Simulation summary

formula  symmetry  system  theory  remark  result
ScAl7N8  Cm  Si_i defect, atomically ordered alloy  r²SCAN  this charge state isn't settled  shortest Si–N bond length, q = 0 1.68 Å
an O vacancy near the interface of amorphous HfO2 on amorphous SiO2 (model 2)  -  1.2 Å into the amorphous SiO2 from interface 1, total charge 0, reaction: Si-Si + H2O → Si-OH + H-Si  r²SCAN  one path at one site in one model; only H's modes are counted; not checked against measurements  zero-point energy of the transition state minus that of the reactant state, with hydrogen -0.147 eV; change in forward barrier height due to zero-point energy, deuterated -0.104 eV; ΔZPE of the reverse barrier with hydrogen -0.084 eV; zero-point vibrational energy correction to the reverse activation barrier, deuterium isotope -0.060 eV; ΔE_ZPE (reaction, H) -0.062 eV; zero-point energy correction to the reaction energy, with deuterium -0.044 eV
hydroxylated m-HfO2(-111) with terminal and bridging OH coverages of 2.3 and 2.3 nm⁻²  -  Si atom (bonded to 2 C and Cl, and to O of the surface) of intact adsorbed SiMe2Cl2, surface concentration Γ = 0.76 nm⁻²  r2SCAN ΔSCF on r2SCAN+rVV10 geometries  its lab check passed, but had no case like this; partly dissociated, with a bond stretched by over 18%; at best metastable, as a reacted form is lower  EB(Si 2p3/2) (adsorbate-free surface E_vac = 0, calibrated to one experimental line) 107.19 eV
Rh–hfac bond cleavage on Rh(100) (Rh(hfac)(CO)* → Rh(CO)* + hfac*)  -  hfac: hexafluoroacetylacetonate  rev-vdW-DF2  -  r(Rh···O) of the scissile bond in the transition structure 3.46 Å; TS imaginary mode frequency with a frozen slab (absolute value) 61 cm⁻¹; net Bader charge on the adsorbate in the activated complex -1.13 e; ZPE correction to the forward barrier -0.01 eV
Bi on Ru's site in amorphous Ru50Ti50  -  mean over sites  RPBE on r2SCAN geometries  not checked against measurements; a learned potential made the glass; sites were chosen for an easy hop of the host's atom  impurity–vacancy binding energy with a neighboring V_Ru (positive values mean attraction) 0.60 eV
F occupying the oxygen site in amorphous 1:1:2 In-Ga-Zn oxide  -  averaged across sites  r2SCAN + transition-state theory  a learned potential made the glass; not checked against measurements; a lower hop is often missed; one hop doesn't show how mobile it is  log10 of the F jump frequency per second via the lowest-barrier path, q = +1, at 100 °C -8.3; log10 of the F jump frequency per second via the lowest-barrier path, q = +1, at 250 °C -2.2; log10 of the F jump frequency per second via the lowest-barrier path, q = +1, at 400 °C 1.3
CoSi  P2_13  S_i migration, S2 atmosphere at 1 bar, treated as a dilute solid solution with no compound precipitation  r2SCAN + harmonic transition-state theory  not checked against measurements; the small cell strains the interstitial, raising its energy; the small cell strains the saddle, raising its energy  log10 permeability in atoms/(m·s) at 100 °C -76.5; log10 permeability in atoms/(m·s) at 400 °C -35.2; log10 permeability in atoms/(m·s) at 800 °C -16.0
(2×1)-reconstructed Si0.5Ge0.5(100) with each dimer atom capped by a single Cl  -  O atom (in Cl2MoO2; bonded to Mo) of reacted MoO2Cl2 (turned into Cl3MoO2 (with Cl from the slab, on Si)), surface concentration Γ = 0.82 nm⁻²  HSE06 ΔSCF on r2SCAN+rVV10 geometries  not checked against measurements; one random arrangement of the alloy; other products may be lower; less sure, as electrons probably drifted into a level that the hole pulls down  O 1s XPS chemical shift referenced to the O atom bonded to Mo in the free MoO2Cl2 molecule -1.36 eV
B1 MgO  -  Sb_Mg defect, net charge -1 per defect, number density 1 x 10^20/cm^3, scattering by free charge carriers excluded  r2SCAN + T-matrix and Boltzmann transport  this method missed its lab check on dopants that give free carriers; the defect's scattering is probably a little low; may not be converged in the phonon mesh  lattice thermal conductivity (T = 300 K, boundary mean free path Λb = 20 nm) 13.4 W m⁻¹ K⁻¹; lattice thermal conductivity (T = 300 K, boundary mean free path Λb = 100 nm) 18.0 W m⁻¹ K⁻¹; lattice thermal conductivity (T = 300 K, boundary mean free path Λb = 1000 nm) 20.9 W m⁻¹ K⁻¹
Zn- and W-codoped o-Hf0.5Zr0.5O2 (Pca2₁), Zn at 6.25% and W at 6.25% of the cation sublattice  -  zero stress, single Hf14Zr14Zn2W2O64 SQS, single domain, axis 1 ∥ long axis, axis 3 ∥ P (fluorite reference)  DFT-LDA  not checked against measurements  C44 82 GPa; C55 86 GPa; C66 112 GPa
H-passivated Si(110) surface with one H per top-layer Si  -  ordered monolayer of the alkyne C8H6 (Si-H* + R-C≡CH → Si-CH=CHR*, R = phenyl), 4.79 molecules per square nanometre, with 2 in the computational cell  rev-vdW-DF2  -  average number of bonds between adsorbate and surface, Nb 1 per molecule; average C–Si bond length (molecule–surface) 1.87 Å
4H-SiC  P63mc  O on C's site next to Ti on Si's site, 4H polytype, charge +1, spin 1/2, on the hexagonal site of C and the quasi-cubic site of Si, about Cs symmetry, nucleus: Ti with 3 C at 2.00 to 2.14 Å and 1 O at 2.13 Å, part of the defect and with the most spin  r2SCAN on HSE06 geometries  not checked against measurements  ⁴⁷Ti quadrupolar coupling constant -24.4 MHz
tetragonal polymorph of ZrO2 (P42/nmc) with 6.25% of its cation sites taken by Sc and 3.12% by Mo  -  stress-free, Zr29Sc2MoO64 SQS supercell, one configuration  DFT-LDA  the same calculation in r2SCAN+rVV10 missed its lab check  ΔE relative to the polar Pca2_1 phase 2.8 meV per formula unit
amorphous oxide with a metal composition of In:Ga:Zn = 2:1:3  -  O atom (bonded to 3 In; 3.62 Å from the defect) at interstitial H (charge +1; as a hydroxyl; nearest metals In at 2.5 Å, In at 2.6 Å, Ga at 2.6 Å, Zn at 2.7 Å and In at 2.7 Å)  HSE06 on r2SCAN geometries  such values missed their lab check; a learned potential made the glass  oxygen-17 quadrupolar coupling C_Q 5.67 MHz
gas-phase reaction MoCp2 + C6H5OH → MoH(OC6H5)Cp2  -  second reactant: a molecular model of a phenolic hydroxyl; surface modeled: an oxidised carbon mask, or a resist  transition-state theory with Eckart tunneling on PBE0-D3(BJ)//ωB97X-D3(BJ)  not checked against measurements; needs a change of spin, so may be far slower; another path, which needs no crossing of spins, may set the rate  decadic logarithm of the infinite-pressure rate coefficient in cm³ s⁻¹ molecule⁻¹ for the singlet route at 100 °C -21.0; decadic logarithm of the infinite-pressure rate coefficient in cm³ s⁻¹ molecule⁻¹ for the singlet route at 200 °C -20.0; decadic logarithm of the infinite-pressure rate coefficient in cm³ s⁻¹ molecule⁻¹ for the singlet route at 300 °C -19.4; decadic logarithm of the infinite-pressure rate coefficient in cm³ s⁻¹ molecule⁻¹ for the singlet route at 400 °C -18.8
beta-Si3N4  P6_3/m  Ti_Si-C_Si, total spin moment of 1 μB in the +1 charge state and 0 μB in the 0 charge state, with a metastable structure in the 0 charge state  HISS  this method missed its lab check  (+/0) donor level above the valence band 1.68 eV; (+/0) donor level below the conduction band 4.94 eV